- Ni$_{3}$Ge$_{2}$Si (P6$_{3}$/mmc): r2SCAN calculated E$_{gap}$ 0.00 eV